Calculated properties

[r²SCAN] NaBiW2Se8 [C2/m] (remark: doubtful: the gap is so narrow that the bands may be crossed or inverted): computed band-gap energy = 0.13 eV
[GGA-PBEsol] Ti2NbCu6Al3 [P4/mmm], -0.5% biaxial strain in the (001) plane: computed band-gap energy = 0.00 eV
[HISS] LaZnSi [P-6m2]: computed band-gap energy = 0.00 eV
[r2SCAN+D3(BJ)] CO2-III, +2.25% biaxial strain in the (010) plane, other dimensions held: computed band-gap energy = 7.29 eV
[GW (G0W0 from r2SCAN)] NiC2N2SeS [Cm], spins parallel (remark: doubtful): computed band-gap energy = 2.72 eV
[GW (G0W0 from r2SCAN)] AgInSnTe4 [I-4]: computed band-gap energy = 1.47 eV
[WC] AuScO2 [R-3m]: computed band-gap energy = 1.85 eV
[HSE] Cs2ZnCdAs2 [P-4m2]: computed band-gap energy = 0.60 eV
[HSEsol] Co3Ni3Ge2Si2 [Cm]: computed band-gap energy = 0.00 eV
[HSE] HfZrNi2Au [Cmmm]: computed band-gap energy = 0.00 eV
[r2SCAN+SOC] Mo2SSeTe2 [P3m1]: computed band-gap energy = 0.00 eV
[GGA-PBEsol] In2GaAs3 [C2/m], +2% biaxial strain in the (001) plane: computed band-gap energy = 0.00 eV